Computed values

Task: estimate the DD-PBE0 on HSE06 geometries result for a vacancy of Al next to a vacancy of O in θ-Al2O3 [C2/m] (charge 0, spin 1/2, on the Al site with 4 O at a mean 1.77 Å and the O site with 3 Al at a mean 1.83 Å, about Cs symmetry, nucleus: Al with 6 O at 1.85 to 2.04 Å, 1.89 Å from the atom with the most spin, mean of 2 alike) (remark: the isotropic part lacks core polarization).
Answer: ²⁷Al isotropic hyperfine coupling constant -25.0 MHz and b(²⁷Al) = (A_∥ − A_iso)/2 1.23 MHz